{"formula": "clean GaAs(110)", "case": "C atom (in C2H5; bonded to 3 H and C) of reacted GaEt3 (split into C4H10Ga (on As) and C2H5 (on Ga)), coverage 0.74 per nm²", "xc": "r2SCAN+rVV10", "remark": "other products may be lower", "C–H bond length [Å]": 1.09, "r(C-C) [Å]": 1.52, "perpendicular height above the outermost heavy atom of the adsorbate-free substrate [Å]": 2.8}
{"formula": "pristine cobalt (0001) substrate", "case": "C atom (bonded to 3 H and C; one of 3 alike) of intact adsorbed tBuCOOH, coverage 1.19 per nm²", "xc": "r2SCAN+rVV10", "C–H bond length [Å]": 1.09, "r(C-C) [Å]": 1.53, "perpendicular height above the outermost heavy atom of the adsorbate-free substrate [Å]": 5.4}